formula, space group, system, theory, remark, result, measured
CsMgN3O6, R3, -, PBEsol, -, volume 13 A^3/atom, -
LiNbO3-type MgTiO3, -, -, PBEsol+DMFT, -, largest screened d-shell local moment in the paramagnetic phase 0.031 μB; maximum instantaneous local moment of a d shell 1.172 μB, -
Mo2 N1, P-31m, on the lattice of Nb2N, PBEsol, -, intrinsic resistivity at 300 K 65 μΩ·cm, -
Ir3 Nb1 W2, P4/mmm, -, PBEsol+SOC, doubtful: it includes the strain energy of another functional's geometry, ΔEf -0.4 eV per atom, -
F1 H4 N1, P63mc, at 6 GPa, HSE06, -, "computed direct gap Eg,dir 8.314 eV", -
C2 Ge1 Sb1 Ti4, P-6m2, -, PBEsol, -, lowest Γ-point phonon frequency excluding acoustic modes (imaginary reported as negative) 85.88 1/cm; phonon-limited basal-plane resistivity at 300 K 16.22 μΩ·cm; phonon-limited electrical resistivity ρc at 300 K 42.94 μΩ·cm; λep 0.392; electronic mean free path at T = 300 K 5.758 nm, -
chalcopyrite AgGaTe2, -, -3% biaxial strain in the (110) plane, r²SCAN, without LO-TO splitting, ω_max(Γ) 213 1/cm, -
TiSnSe4, P-3m1, -, HSE06+D3(BJ), -, lowest Γ-point phonon frequency excluding acoustic modes (imaginary reported as negative) 30.75 1/cm, -
Al2 Y1 Zn3, P6/mmm, -, HSE06, -, stiffness matrix element C33 160.8 GPa; stiffness matrix element C44 30.92 GPa; Voigt-Reuss-Hill Poisson ratio ν_VRH 0.280; aggregate compressional wave velocity VP 4.760 km/s; S-wave velocity of the polycrystalline material 2.631 km/s; ΘD (elastic) 333.6 K, -
Cd5STe4, R3m, +0.8% uniaxial strain along [1-100], MN12-SX, -, computed energy band gap 1.0 eV, -
ZrCuZn2, F-43m, -, rSCAN, -, computed energy band gap 0.0 eV, -
Cu1 Nb11, Immm, -, PBEsol, without LO-TO splitting, ω_max(Γ) 234 1/cm, -
cubic BaF2, Fm-3m, started as fluorite, HLE16, -, "computed direct gap Eg,dir 9.190 eV", "smallest direct gap 11.0 eV (fluorite, single crystal, Γ15-Γ1 interband transition, above exciton peak, reflection spectra)"
P1 Ti1, P-6m2, -, LDA (VWN), -, computed energy band gap 0.0 eV, -
rutile GeO2, P42/mnm, +1.6% uniaxial strain along [001], r²SCAN, -, a 4.391 Å; c-axis length 2.924 Å; ρ 6.163 g/cm3; average nearest-neighbor distance 1.896 Å; min. Ge–1NN distance 1.896 Å; maximum distance from Ge to its first-shell neighbors 1.898 Å, "unstrained GeO2 (rutile, P42/mnm): a = 4.39, c = 2.86 Å; unstrained GeO2 (tetragonal, P42/mnm): density 6.239 g/cm³ (298 K)"
Cl1 Li4 N1, R-3m, -, PBEsol, -, volume 12 A^3/atom, -
Cl6 Lu1 Rb3, R-3, -, PBEsol, without LO-TO splitting, ω_max(Γ) 268 1/cm, -
Ag2ZnGeSeS3, Cm, -, PBEsol, -, computed energy band gap 0.2 eV, -
InGaPAs, Pmc21, -, r²SCAN, -, ρ 4.992 g/cm3; average nearest-neighbor distance 2.435 Å; a 4.076 Å; b lattice parameter 7.079 Å; c-axis length 6.697 Å; mean distance between the phosphorus site and the 4 closest atoms 2.458 Å, -
Ba2Ca2IBr7, Cm, -, rev-vdW-DF2, -, ΔEf -2.3 eV per atom, -
Ca1 Co2 Sb1 Si1, I4mm, -, PBEsol, -, volume 17 A^3/atom, -
CaVNiAs2, I-4m2, -, r²SCAN, -, lowest Γ-point phonon frequency excluding acoustic modes (imaginary reported as negative) 110.8 1/cm, -
Cd5Cu, Pmmm, on the lattice of Ag5Cu, r²SCAN, -, λep 0.293; electronic mean free path at T = 300 K 23.00 nm, -
Ba1 Ge2 Si1 Zn1, I4mm, -, PET-OMat-S (machine-learned potential), -, bulk modulus B 54 GPa, -